Calculated properties

Crystal, Symmetry, System, Method, Remark, Result
Bi4Al3GaO12, P-1, -, r2SCAN+rVV10, -, computed smallest direct gap 3.255 eV
PdNO2Cl6, Cmmm, at 1.5 GPa, rVV10, -, density of states N(E) averaged over approximately E_F ± 0.2 eV 0.792 states/eV per atom; spin polarization near E_F -34.91 %; maximum local spin moment 0.116 Bohr magnetons
PbTe, P6_3/mmc, -, r²SCAN, -, lowest q = 0 optical phonon frequency ν_opt (minus sign if imaginary) -29.45 cm-1
Mg4STe3, Cm, -, r²SCAN, -, min. S–1NN distance 2.468 Å; maximum distance from S to its first-shell neighbors 2.560 Å
BaSiClF5, I4mm, -, PBEsol, doubtful: the cell and its end members may not have kept one structure, ΔH_mix relative to BaSiF6 (Fm-3m) and BaSiCl6 (Fm-3m) -7.857 meV atom⁻¹
AgCdInSe3, Cm, -, r2SCAN+D3(BJ)-ATM, doubtful: the gap is so narrow that the bands may be inverted, m_e* 0.06 m₀
Pd7Cd, Fm-3m, -2.4% uniaxial deformation along [110], r2SCAN+D3(BJ), -, "density of states N(E) averaged over approximately E_F ± 0.2 eV 1.306 states/eV per atom; strain energy per atom 4.581 meV atom⁻¹; uniaxial stress (+ tensile, − compressive) -4.416 GPa"
LaCuZnAl2, I-4m2, -, HSE06, -, incompressibility 77 GPa
YLiS2, P2/m, -, HISS, -, computed smallest direct gap 3.815 eV
YIrAl2, Cmcm, -, LDA, -, cell volume per atom 18 Å^3/atom
K4SSe, C2/m, on the lattice of Tl4SSe, rVV10, -, ⟨d_NN⟩ 2.950 Å; ⟨d⟩ from the K site to its 3 NNs 2.991 Å
YSeF, Pnma, -, HISS, -, computed band-gap energy 3.8 eV